r²SCAN predicts that Au3GaGe4Sr2 [P-4m2] has a CIE L* of 78, an a* (CIELAB colour) of -3, a b* of 5 and a C* value in CIELAB color space of 6.
r²SCAN gives Cu8MgZn2 [Immm] a CIE L* of 92, an a* (CIELAB colour) of -1, a b* of 17 and a C* value in CIELAB color space of 17.
r²SCAN gives Al2Pd9Y [P4/mmm] a CIE L* of 80, an a* (CIELAB colour) of -1, a b* of -2 and a C* value in CIELAB color space of 3.
r²SCAN gives As2LaRh2 [C2/m] a CIE L* of 73, an a* (CIELAB colour) of 1, a b* of 5 and a C* value in CIELAB color space of 5.